DFT results

| Crystal | Symmetry | System | Functional | Remark | Result |
|---|---|---|---|---|---|
| Zn2SnO4 (P4122) with Ti at 3.12% of the Zn positions and a dopant density of 7.7×10^20 cm^-3 | - | neutral impurity under periodic boundary conditions, site surrounded by 6 O, cell held at the undoped r2SCAN lattice, without spin-orbit coupling | DFT-r2SCAN | not checked against measurements | Fermi velocity relative to that of the undoped band, corrected for supercell zone folding 0.96; Bloch character of the unfolded band at the Fermi energy 94 %; titanium admixture in the band at the Fermi energy 4.1 %; site-projected band weight at the Fermi surface (replaced atom, before doping) 0.6 % |
| reaction Ni(Me-amd)2* → Ni(Me-amd)* + Me-amd* on Al/Ni-terminated NiAl(110) precovered with 4.9 CN per nm² | - | 1.64 nm² cell, Me-amd: N,N'-dimethylacetamidinate | rev-vdW-DF2 | this method missed its lab check on clean surfaces' barriers; the saddle has no imaginary mode on a rigid slab; the barrier may be too low, as DFT didn't follow the whole path | E_TS − E_IS, with the adsorbed reactant as initial state 0.68 eV |
| adsorbed H2O + adsorbed I → adsorbed HI + adsorbed OH on Si-terminated Mo5Si3(110) | - | - | optB88-vdW//rev-vdW-DF2 | the same calculation in rev-vdW-DF2 missed its lab check | E_a relative to separately adsorbed reactants 1.08 eV |
| amorphous indium-gallium oxide (1:5 In:Ga) | - | In atom (bonded to 5 O; 3.98 Å from the defect) at an O vacancy holding one H (charge +1; as H on metal; the missing O was bonded to 1 In and 2 Ga; nearest metals Ga at 1.7 Å, Ga at 1.8 Å, In at 2.6 Å, Ga at 3.3 Å and In at 3.7 Å) | HSE06 on r2SCAN geometries | such values missed their lab check, which had only other elements; a learned potential made the glass | QCC C_Q for In-115 199 MHz |
| B-substituted R3m InGaZnO4 (Ga-site fraction 6.25%, dopant density 7.7×10²⁰ cm⁻³) | - | layered Ga/Zn ordering, periodically repeated neutral impurities of C_s symmetry, r2SCAN lattice of the pure host crystal, spin-orbit coupling not included | LAK on r2SCAN geometries | not checked against measurements; the valence band edge is ill-defined | E_v(doped) − E_v(undoped) for the lowest sublevel of the split edge -0.153 eV; spectral weight of the lowest sublevel of the split valence band edge 58 %; doping-induced shift of the second-lowest sublevel of the split valence band edge 0.267 eV; Bloch spectral weight of the second level of the split VBM in order of increasing energy 32 % |
| aqueous Ga-O scission with H3PO4 as the etching species (GaCl2(H2O)-OGa(OH)2(H2O) cluster for Ga2O3) | - | extra explicit waters: 3, etchant: 1 M, path: new group binds to the metal first | B3LYP-D4/C-PCM | this method missed its lab check; a structure keeps a stray imaginary mode; the metal has fewer neighbors than in many solids, so may react far more easily than its film; the metal may hold too few waters; ωB97M-V's barriers on metals are below measured ones; forms with a further bridge, which can be much lower, were left out | free energy difference at 25 °C between the two points that fix the ωB97M-V barrier (upper minus lower) 43.2 kJ/mol |
| the aqueous oxidation of the Ge-Si bond of GeH2(SiH3)-SiH3 (a cluster model of SiGe) by HO2⁻ | - | 4 further explicit waters, etchant at 1 mol/L, multistep oxidation | ωB97M-V/SMD//B3LYP-D4 | this method missed its lab check; the change with temperature is unreliable; ωB97M-V's barriers for Ge and SiGe are far above those from measured etch rates | ΔG‡ at 80 °C (maximum rise in G from the reactants or any prior minimum) 54.0 kJ/mol; decadic logarithm of the Eyring–Polanyi rate per bond in s⁻¹ at 80 °C with etchant at 1 mol dm⁻³ 4.9 |
| Ti2AlN (titanium aluminum nitride) | P6_3/mmc | rhodium hopping between interstitial positions | optB86b-vdW on r2SCAN geometries | not checked against measurements | migration energy in the (001) plane 0.25 eV; E_m (3D), upper bound 8.11 eV; transition-state solution energy of Rh, highest saddle, vs. elemental bulk Rh 1.06 eV |
| amorphous In-Ga oxide (In:Ga = 3:1) | - | O atom (bonded to 4 In; 3.14 Å from the defect) at an O vacancy (charge +2; the missing O was bonded to 3 In and 1 Ga; nearest metals Ga at 2.0 Å, In at 2.3 Å, In at 2.7 Å, In at 2.8 Å and In at 3.1 Å) | DFT-r2SCAN | such values missed their lab check; a learned potential made the glass | electric quadrupole coupling constant C_Q of the O-17 nucleus 2.07 MHz; quadrupolar asymmetry parameter η_Q 0.68 |
| an antiparallel bilayer of HfS2 sliding from AbC AcB to AbC BaC stacking | - | under a vertical pressure of 4 GPa, sites lettered from the bottom, anions in capitals | optB86b-vdW | not checked against measurements; this method probably binds layers somewhat too strongly | sliding energy barrier 33.00 meV per unit cell; interlayer sliding barrier per unit area 2.920 meV Å⁻² |
| ZnO (zinc oxide) | - | Cu_Zn-Na_Zn, charge 0, spin 1, about Cs symmetry, nucleus: Zn with 4 O at 1.95 to 2.03 Å, 3.22 Å from the atom with the most spin, mean of 2 alike | DFT-HSE06 | the isotropic part lacks core polarization | a_iso(⁶⁷Zn) -2.96 MHz; axial component (A∥ − A_iso)/2 of the ⁶⁷Zn hyperfine tensor 0.39 MHz |
| Σ5 (210)[001] symmetric tilt grain boundary of face-centred cubic iridium | - | pulled along its normal at 0 K with the lateral lattice held, 30-site bicrystal 3.9 Å across at its narrowest with boundaries 13 Å apart, 450 eV cutoff, strain counted from the clean bicrystal's length | DFT-r2SCAN | less sure, as a step didn't converge; a rearranged structure's, as it gave way in part first, so it may depend much on the loading steps | d(Ir–Ir) of the most-stretched pair at the stress maximum 4.62 Å; largest inscribed-sphere radius at maximum stress, to the nearest nucleus 2.8 Å; maximum transverse slip between neighbouring atoms at the ideal strength point 2.6 Å |